First-principles data

compound	space group	case	theory	remark	result
Ge4MnTa (100) surface	C2/m, No. 12	16.3-Å-thick slab	PBEsol	-	mean density of states in a window of roughly ±0.2 eV centred on E_F 0.490 states/eV per atom; spin polarization near the Fermi level 0.81 %; largest local magnetic moment (spin contribution) 1.728 μB
HfTiS2Se2	P2/m	-	r2SCAN	-	mean density of states in a window of roughly ±0.2 eV centred on E_F 0.075 states/eV per atom
NiPtSi	I-4m2, No. 119	-	PBEsol	-	mean density of states in a window of roughly ±0.2 eV centred on E_F 0.500 states/eV per atom; average v_F 5.727 10⁵ m/s
CuO2Sn	P4mm, No. 99	-	r²SCAN+rVV10	doubtful: it relaxed to a cell whose proportions differ from the given one's by over 8%	mean density of states in a window of roughly ±0.2 eV centred on E_F 0.303 states/eV per atom; average v_F 4.242 10⁵ m/s
NbS4Se2Sn2	Cm, No. 8	ultrathin sheet, 2-layer slab	LDA	-	mean density of states in a window of roughly ±0.2 eV centred on E_F 0.217 states/eV per atom
BaIn4	-	(100) film, about 7 Å thick, with Al for the outermost In	PBE	doubtful	mean density of states in a window of roughly ±0.2 eV centred on E_F 0.798 states/eV per atom
PtPdSi2	P21/m	(010) surface, 3.6 Å film	r2SCAN	-	mean density of states in a window of roughly ±0.2 eV centred on E_F 0.584 states/eV per atom
MoO5W (010) surface	Amm2, No. 38	7.5-Å-thick slab	PBEsol	doubtful	mean density of states in a window of roughly ±0.2 eV centred on E_F 0.323 states/eV per atom
Ga2Li3	R-3m, No. 166	-	r2SCAN	-	mean density of states in a window of roughly ±0.2 eV centred on E_F 0.177 states/eV per atom
Cr5W2 (110) surface	C2/m, No. 12	8.0-Å-thick slab	PBEsol	doubtful	mean density of states in a window of roughly ±0.2 eV centred on E_F 1.081 states/eV per atom
AgAu5 (100) surface	C2/m, No. 12	21.5-Å-thick slab	PBE	-	mean density of states in a window of roughly ±0.2 eV centred on E_F 0.307 states/eV per atom
Bi2Nb3Ti3 (10-10) surface	R32, No. 155	6.5-Å-thick slab	PBEsol	-	mean density of states in a window of roughly ±0.2 eV centred on E_F 0.956 states/eV per atom